Computed values

We ran HSE06 on N_O–F_O in theta-alumina (charge -1, spin 1/2, on the O site with 3 Al at a mean 1.83 Å and the O site with 4 Al at a mean 1.93 Å, about C1 symmetry, nucleus: O with 3 Al at 1.78 to 1.88 Å, 3.4 Å from the atom with the most spin) (remark: this charge is never the stable one) and found that its net p-electron spin within the atom's projector augmented-wave sphere is 0.025 electrons. We ran r2SCAN+rVV10 on the band of the bend of CH bonded to two C and two Ru (mixed with the bend of CH bonded to two C and Ru; skeletal bend at CH bonded to two C and two Ru; the lower in wavenumber of 2 such; one mode per cell) at the reacting site before the step C5H5* → C5H4* + H* (earlier: Cp is adsorbed alone) on Ru(0001) (clean) (1.0 nm² cell) (remark: such values missed their lab check in r2SCAN+rVV10) and found that its harmonic frequency ω is 791 cm⁻¹. When an O atom (bonded to 1 In, 1 Ga and 2 Zn; 3.76 Å from the defect) at interstitial H (charge +1; as a hydroxyl; nearest metals In at 2.5 Å, In at 2.6 Å, Ga at 2.6 Å, Zn at 2.7 Å and In at 2.7 Å) in amorphous In-Ga-Zn-O (In:Ga:Zn = 2:1:3) is calculated with HSE06 on r2SCAN geometries (remark: such values missed their lab check; a learned potential made the glass), the NQCC C_Q for ¹⁷O is -2.20 MHz. When the reaction Fe* + F* + HCl(g) → FeCl* + HF(g) at a top Fe atom (originally bonded to 5 F) on 5-coordinated surface site of FeF3 (01-12) (1.33 nm² cell) is calculated with HSE06-D3(BJ)//r2SCAN+rVV10 (remark: not checked against measurements; a state may be metastable), the ligand uptake energy (negative = exothermic) is 0.00 eV. When near-surface diffusion of atomic F into the Mo(111) slab (the most weakly bound atom of an adsorbed layer of 9.7 F atoms/nm² (5 per cell), with the others left on the surface, from its most stable site up to 2.15 Å deep to that 2.15 to 4.3 Å deep) is calculated with r2SCAN+rVV10 + harmonic transition-state theory on rescaled rev-vdW-DF2 geometries and vibrations (remark: not checked against measurements; metastable, as a structure with another adatom moved lies lower), the log10 k (k in s⁻¹) at 200 °C is 8.6, the log10 k (k in s⁻¹) at 300 °C is 9.4 and the log10 k (k in s⁻¹) at 400 °C is 9.9. We ran LDA on (Li, Si) co-doped layered hexagonal GaN with 8.33% Li and 16.7% Si on the cation sites, layers held flat (stress-free, one quasi-random Ga36Si8Li4N48 cell) (remark: not checked against measurements) and found that its unit-cell parameter a is 3.254 Å and its c-axis length is 4.526 Å. We ran r2SCAN+rVV10 on the reaction Si-CH3 + H2S → Si-SH + CH4 of one molecule with one Si-CH3 bond in amorphous carbon-doped silicon oxide (SiCOH) with a methyl/Si molar ratio of one third (represented by Si30C10O55H30) (at one 1.83 Å bond picked as typical, with the attacked Si bonded to 3 O and 1 C, and the leaving C to 3 H and 1 Si at angles of 110°, 111° and 112° to the bond, with the molecule beside it, before it reacts) (remark: the glass is a bond-switching model) and found that its Bader charge on the attacked Si atom is 3.14 e, its partial charge (Bader) on the leaving C is -0.81 e, its q_Bader(S of the molecule) is 0.06 e and its net atomic charge of the transferred H from Bader analysis is -0.01 e. When Sc_Mg–Sc_Mg in MgO (magnesium oxide) (#225) (in its lowest form at each charge) is calculated with DD-r2SCAN (remark: not checked against measurements), the trap level E_t − E_v (0/+1) is 7.29 eV, the ∂(ε(+1/0) − E_VBM)/∂P is 8 meV/GPa and the pressure derivative of the (+1/0) level depth below the conduction-band minimum is 57 meV/GPa. We ran r2SCAN+rVV10//rev-vdW-DF2 on Si2H6 adsorbed on Ni/Si-terminated NiSi(111) precovered with 1.9 (EtCp) per nm² (1.54 nm² cell) (remark: the same calculation in rev-vdW-DF2 missed its lab check on clean surfaces) and found that its E_ads (negative if bound) is -0.44 eV. We ran r2SCAN ΔSCF on HSE06 geometries on a C atom (bonded to 4 Si at 1.90 to 2.03 Å; 1.2 Å from the defect's centre; 0.5 Å into the 4H-SiC from the interface at the C face (000-1) of 4H-SiC) at an O vacancy (charge 0; 0.7 Å into the amorphous SiO2 from the interface at the C face (000-1) of 4H-SiC) in a stack of SiO2 on the (0001) and (000-1) surfaces of 4H-SiC (remark: atoms' shifts narrowly missed their lab check; one small model of the interface) and found that its C 1s core-level shift relative to the same atom in the defect-free structure is -1.13 eV. We ran r²SCAN on N_Ge–Bi_Ge in alpha-germanium (at the measured lattice, charge 0, atom: N with 3 Ge at 1.95 to 1.96 Å, part of the defect) and found that its QTAIM atomic charge of N in the ground state is -1.40 e. We ran optB88-vdW//rev-vdW-DF2 on RuCl(CO)3(ads) → RuCl(CO)2(ads) + CO(ads) on mixed-terminated (Al/Ru) RuAl(110) (remark: this method puts whole depositions too far uphill) and found that its ΔE_r (each adsorbed species calculated separately) is -0.15 eV.